DFT results

r2SCAN run on BeHg3STe3 (Pmm2) finished: a-axis length = 4.276 angstrom, b-axis lattice constant = 8.866 angstrom, length of lattice vector c = 6.156 angstrom, density = 7.297 g/cm3, average nearest-neighbour interatomic distance = 2.554 angstrom